First-principles data

HSE06 run on CaRh3Ge2 in P6/mmm, hexagonal, -2% uniaxial strain along [0001] finished: calculated band gap = 0.0 eV
HSE06 run on Y6WO12 in R-3 finished: calculated band gap = 4.5 eV
HSE06 run on Ti2NbCo6Ni3 in R3m, rhombohedral, +1% biaxial strain in the (11-20) plane finished: calculated band gap = 0.0 eV
rev-vdW-DF2 run on ZrSnTeS3, freestanding sheet finished: calculated band gap = 0.0 eV
evGW0@r²SCAN run on MgAgAlSe3 in Cm finished: calculated band gap = 2.3 eV
r²SCAN run on Zn4HgS4Te in Cm finished: calculated band gap = 0.6 eV
GLLB-SC run on NaAg2AlCl6 in R3, rhombohedral finished: calculated band gap = 5.3 eV
PBEsol run on In2Ga2AlSb5 in C2221 (remark: doubtful: it relaxed to a cell whose proportions differ from the given one's by over 8%) finished: calculated band gap = 0.1 eV
PBEsol run on InAl2GaP3Sb in Ima2 finished: calculated band gap = 0.5 eV
r²SCAN run on Nb8V in I4/mmm finished: calculated band gap = 0.0 eV
rev-vdW-DF2 run on LiCd2GaS4 in I-4 finished: calculated band gap = 1.8 eV
HSE06 run on ZrNb3Fe in R3m, rhombohedral finished: calculated band gap = 0.0 eV